DFT results

Q: What does r2SCAN give for CeTiGe$_2$ [Cmcm] (remark: the magnetic order is undecided)?
A: The highest magnetic moment on any atom is 0.97 μ_B, the μ_0M_s is 0.08 T, the abs(P(E$_F$)) is 10 % and the min(E$_{non}$-FM) − E$_{FM}$ is -2 meV per magnetic atom.